First-principles data

* Ti3PN2 (No. 194): r2SCAN meta-GGA enthalpy of formation -1.65 eV/atom
* Pt2Mg3La (No. 71): r2SCAN meta-GGA La 5d orbital occupancy per atom 2.5, centroid of the occupied La 5d PDOS (EF = 0) -2.58 eV, La 4f orbital occupancy per atom 0.2, centroid of the occupied La 4f PDOS (EF = 0) -2.26 eV, Pt 5d orbital occupancy per atom 9.3, centroid of the occupied Pt 5d PDOS (EF = 0) -3.37 eV